Computed values

When NaBe2In3F8 in P-3m1 is calculated with HSE, the computed band gap is 3.9 eV.